Simulation summary

formula & symmetry & case & method & remark & result \\
\hline
B3 magnesium selenide & - & Br-on-Se substitution & a hydrogen-like model (on r²SCAN+rVV10's band mass) & a hydrogen-like estimate & HSE06 ionization energy of the deepest defect level, measured from the nearer band edge 0.07 eV; bromine donor binding energy below the conduction band edge with the HSE06 hybrid functional 0.07 eV \\
tetragonal barium titanate & P4mm, No. 99 & Cu-on-Ti substitution & the study of a defect in HSE06 (with r²SCAN's lattice and size correction) & - & HSE06 ionization energy of the deepest defect level, measured from the nearer band edge 0.59 eV \\
Cd$_3$Te$_2$Se & Cc, No. 9 & In-on-Cd substitution & a hydrogen-like model (on r²SCAN+rVV10's band mass) & a hydrogen-like estimate & HSE06 ionization energy of the deepest defect level, measured from the nearer band edge 0.01 eV; indium donor binding energy below the conduction band edge with the HSE06 hybrid functional 0.01 eV \\
Ta$_4$Ti$_3$Ba$_2$O$_{18}$ & P2$_1$/c, No. 14 & F-on-O substitution & the study of a defect in HSE06 (on r²SCAN's structures) & - & HSE06 ionization energy of the deepest defect level, measured from the nearer band edge 0.61 eV; HSE06 dopant donor ionization energy E$_C$ − E$_D$ 0.61 eV \\
C-type lanthanum oxide & - & Hf-on-La substitution & the study of a defect in HSE06 (in r²SCAN's lattice) & - & HSE06 ionization energy of the deepest defect level, measured from the nearer band edge 0.52 eV; hafnium donor binding energy below the conduction band edge with the HSE06 hybrid functional 0.52 eV \\
Rb$_2$U$_3$O$_{14}$Te$_2$ & P$\bar{1}$, No. 2 & F-on-O substitution & the study of a defect in HSE06 (on r²SCAN's structures) & - & HSE06 ionization energy of the deepest defect level, measured from the nearer band edge 0.55 eV; HSE06 dopant donor ionization energy E$_C$ − E$_D$ 0.55 eV \\
Bi$_2$O$_5$Te & Aem2, No. 39 & W-on-Bi substitution & the study of a defect in HSE06 (with r²SCAN+rVV10's lattice and size correction) & - & HSE06 ionization energy of the deepest defect level, measured from the nearer band edge 1.26 eV \\
Mg$_4$Se$_3$S & R3m, No. 160 & interstitial Al & the study of a defect in HSE06 (with r²SCAN+rVV10's lattice and size correction) & - & HSE06 ionization energy of the deepest defect level, measured from the nearer band edge 1.66 eV \\